{"formula": "CrI3", "sg": "R-3", "xc": "rVV10", "lowest q = 0 optical phonon frequency ν_opt (minus sign if imaginary) [cm-1]": 52.90}
{"formula": "hexagonal NiMoP2", "sg": "No. 194", "case": "ε_[0001] = +2.4%, uniaxial", "xc": "PBE", "remark": "without LO-TO splitting", "ω_max(Γ) [cm-1]": 380}
{"formula": "ScSbI6", "case": "2D sheet", "xc": "PBEsol", "electron affinity (EA) [eV]": 3.9}
{"formula": "Mn2FeTe3", "sg": "R32", "case": "-2.25% biaxial strain in the (0001) plane", "xc": "PBEsol", "magnetic moment [Bohr magnetons per atom]": 1.6}
{"formula": "monoclinic CuAlI4", "sg": "No. 10", "case": "at a pressure of 1.5 GPa", "xc": "PBE+D3(BJ)", "mean atomic volume [Å³ per atom]": 29}
{"formula": "Ru4Pt2NiAl7", "sg": "P4mm", "case": "+2.4% uniaxial strain along [110]", "xc": "MACE-MPA-0 (machine-learned potential)", "elastic strain energy [meV per atom]": 6.027, "tension-positive uniaxial stress [GPa]": 5.865}
{"formula": "orthorhombic HfTi3Si8", "sg": "No. 21", "case": "(001) biaxial strain, ε = -1%", "xc": "PET-MAD-S 1.6 (machine-learned potential)", "elastic strain energy [meV per atom]": 3.061, "mean biaxial stress (tension positive) [GPa]": -3.420}
{"formula": "YHf2Zr", "sg": "P-6m2", "xc": "PBEsol", "lowest q = 0 optical phonon frequency ν_opt (minus sign if imaginary) [cm-1]": 51.10}